First-principles data

compound & space group & theory & formation enthalpy [eV atom⁻¹] \\
\hline
Cr$_{3}$Ni$_{3}$Pd & I4/mmm, No. 139 & r2SCAN meta-GGA & 0.0 \\
Mn$_{2}$SiO$_{6}$ & P4$_{2}$/mnm, No. 136 & r2SCAN+U & -2.2 \\
Ti$_{5}$Co$_{8}$Cu$_{2}$In$_{5}$ & I4/m, No. 87 & r2SCAN meta-GGA & -0.2 \\
Ti$_{2}$W$_{5}$Fe$_{6}$ & R$\bar{3}$m, No. 166 & r2SCAN meta-GGA & 0.0 \\
K$_{4}$BN$_{2}$Cl & P2$_{1}$, No. 4 & r2SCAN meta-GGA & -1.0 \\
Cs$_{2}$EuO$_{2}$ & P$\bar{1}$, No. 2 & r2SCAN meta-GGA & -2.0 \\
Ti$_{2}$V$_{4}$Mo$_{3}$C$_{9}$ & P$\bar{6}$m2, No. 187 & r2SCAN meta-GGA & -0.5 \\
NiCoO$_{3}$ & R$\bar{3}$, No. 148 & r2SCAN+U+rVV10 & -1.0 \\
PrEuTiO$_{4}$ & P2$_{1}$, No. 4 & r2SCAN+U & -3.4 \\
LiAu$_{3}$Al$_{5}$ & Imm2, No. 44 & r2SCAN meta-GGA & -0.5 \\
MgTiTeO$_{6}$ & P312, No. 149 & r2SCAN+U & -2.3 \\
Ba$_{2}$Ir$_{2}$S$_{5}$ & R$\bar{3}$m, No. 166 & r2SCAN meta-GGA & -1.0 \\
W$_{3}$RhP$_{2}$ & Pmmn, No. 59 & r2SCAN+rVV10 & -0.4 \\
SrMn$_{2}$Co$_{2}$Ge$_{3}$ & P4mm, No. 99 & r2SCAN meta-GGA & -0.2 \\
CrSbO3 & R-3 & r2SCAN+U+rVV10 & -1.9 \\
MgWN$_{2}$ & R3m, No. 160 & r2SCAN meta-GGA & -1.0 \\